Simulation summary

Within TPSS, HfZrTi2O8 (Pmm2) (at 2.5 GPa) is found to have a calculated bandgap energy of 2.41 eV.

Within SevenNet-0 (machine-learned potential), CoNi3Cu8 (Pm-3m) is found to have a C11 of 117.5 GPa, a C12 of 130.0 GPa and a C44 of -11.84 GPa.

Within GGA-PBEsol, Ag2Br3 (R-3c) is found to have a density of states N(E) averaged over approximately EF ± 0.2 eV of 1.108 states/eV per atom.

Within PET-MAD-S 1.6 (machine-learned potential), siegenite (CoNi2S4) (+2% equibiaxial strain in (100)) is found to have an average volume per atom of 14.8 Å3/atom.

AlBN2 (P-4m2) (+1% equibiaxial strain in (110)) was studied in HSE, where its calculated bandgap energy equals 4.40 eV.

Within GGA-PBEsol, Au8S (Immm) (initial space group: Immm) is found to have an a-axis lattice constant of 5.800 Å, a lattice parameter b of 7.316 Å, a lattice constant c of 7.953 Å, a volumetric mass density of 15.82 g/cm^3, a mean nearest-neighbour distance of 2.510 Å and a min. NN distance for Au of 2.352 Å.

Within LDA, GaTaO4 (P3121) is found to have an average volume per atom of 16.9 Å3/atom.

RuRhNi (P3m1) was studied in PET-OMat-S (machine-learned potential), where its wavenumber of the lowest-lying optical phonon at the Brillouin zone centre (negative if imaginary) equals 113.8 cm^-1.

Within LDA, In3GaSe2S2 (P3m1) is found to have a calculated smallest direct gap of 0.208 eV.

Within LDA, Cu2InAlO4 (C2/m) is found to have a shortest O nearest-neighbour distance of 1.818 Å and a d_max from O to its first coordination shell of 2.165 Å.

Al8BC5 (R-3m) (+0.8% [0001] uniaxial strain) was studied in PET-OMat-S (machine-learned potential), where its elastic strain energy equals 0.733 meV/atom and its uniaxial stress (+ tensile, − compressive) equals 2.447 GPa.

β-gallium monosulfide (P63/mmc) was studied in rev-vdW-DF2, where its volumetric mass density equals 3.874 g/cm^3, its mean nearest-neighbour distance equals 2.348 Å, its a-axis lattice constant equals 3.602 Å, its lattice constant c equals 15.53 Å and its ⟨dNN⟩ (S site, 3-fold coordination) equals 2.348 Å. Measurements on it find a density of 3.75 g/cm³ (hexagonal) and a = 3.57, c = 15.4 Å (hexagonal).

A two-dimensional crystal of ordered VS0.5Se1.5 was studied in GGA-PBE, where its magnetic moment equals 0.31 Bohr magnetons per atom.

In2Ga2SeTe3 (Fmm2) (at p = 6 GPa) was studied in GGA-PBE, where its d_max from Ga to its first coordination shell equals 2.661 Å and its ΔV/V0 equals -16.98 %.

MgCuVF6 (P-31c) was studied in r²SCAN, where its calculated gap between occupied and unoccupied bands at the sampled k-points (may overestimate the band gap, reported as 0 below 0.1 eV) equals 0.00 eV.

A two-dimensional crystal of InGaS3 was studied in PBEsol+SOC (remark: doubtful), where its valence band maximum below the vacuum level equals 6.88 eV.

NiAs2 (C2/c) (+3% uniaxial strain along [001]) was studied in SCAN, where its calculated smallest direct gap equals 0.358 eV. As measured, unstrained NiAs2 (β, rammelsbergite, marcasite type, Pnnm) has a band gap of 0.05 eV (ceramic, thermal gap, approximate, from data at 400-500 K, resistivity vs temperature).

A two-dimensional crystal of ordered WS1.5Se0.5 (uniaxial strain of +1.5% parallel to the shortest primitive vector) was studied in GFN1-xTB (tight binding), where its calculated bandgap energy equals 2.04 eV.

Within r²SCAN, TaCrMoC3 (P3m1) is found to have a calculated bandgap energy of 0.00 eV.

Ca5Ni2Zn (I4/mcm) was studied in GGA-PBE, where its average volume per atom equals 26.5 Å3/atom.

Within PBE+U, Mn7SbO12 (Cm) is found to have an a-axis lattice constant of 10.75 Å, a lattice parameter b of 7.541 Å, a lattice constant c of 7.596 Å and a β (conventional cell) of 134.5 °.

HfZrTiN3 (P3m1) was studied in GGA-PBE, where its density of states N(E) averaged over approximately EF ± 0.2 eV equals 0.341 states/eV per atom.

TaTiAl2 (I4/mmm) was studied in GGA-PBEsol (remark: without LO-TO splitting), where its highest phonon wavenumber at q = 0 (without LO–TO splitting) equals 324 cm^-1.

Within GGA-PBEsol, CsLi2CuS2 (P-6m2) is found to have a density of states N(E) averaged over approximately EF ± 0.2 eV of 0.180 states/eV per atom.